First-principles data

Within r²SCAN+rVV10 on rev-vdW-DF2 geometries, an ordered monolayer of the silanetriol C6H7F9O3Si (O-H* + R-Si(OH)3 → O-Si(OH)2R* + H2O, R = 1H,1H,2H,2H-perfluorohexyl) on hydroxylated α-Al2O3(0001) (15.3 bridging OH/nm²) (3.41 molecules per square nanometre, with 2 in the computational cell) (remark: this kind of calculation missed its lab check; such changes were mostly too negative; the silanes aren't cross-linked) is found to have a coating-induced vacuum level shift without band bending of 1.35 eV.

Within r2SCAN meta-GGA, a vacancy on the O sublattice next to La on the Hf site in baddeleyite-type hafnium oxide (charge -1, on the O site with 3 Hf at 2.04 to 2.14 Å, atom: Hf with 6 O at 2.08 to 2.34 Å, 2.0 Å from the defect) (remark: the vacancy's electrons may be shared out unevenly) is found to have a ground-state Bader charge of Hf of 2.05 e and a change in Hf Bader charge relative to the perfect crystal of -0.60 e.